r2SCAN+rVV10 run on clean Ru(0001) surface, reaction Mo(NMe2)4 → Mo(NMe2)3* + NMe2* (Mo(NMe2)4 = tetrakis(dimethylamido)molybdenum), cell footprint 1.01 nm² (remark: a structure isn't fully relaxed; crowded by its periodic images) finished: qB(reacting Ru, TS) from Bader charge analysis = 0.20 e, qB(reacting Mo, TS) from Bader charge analysis = 1.52 e, qB(reacting N, TS) from Bader charge analysis = -1.05 e